DFT results

Task: estimate the LC-ωPBE-D3(BJ)/SMD//B3LYP-D4 result for the Si–N bond-breaking reaction between HF and Si(NH2)3-NHSiH3 (silicon nitride in the cluster approximation) under aqueous conditions (microsolvated by 3 extra waters, 1 mol/L etchant, associative route) (remark: this method missed its lab check; in ωB97M-V/SMD it lies below a neighboring minimum, so is no barrier from that side).
Answer: free energy of the hydrogen-transfer transition state TS2 with respect to the isolated reactants at 25 °C -1.2 kJ mol⁻¹ and ΔG‡ of TS4 (Si–N bond scission) measured from the separated reactants at 25 °C -4.0 kJ mol⁻¹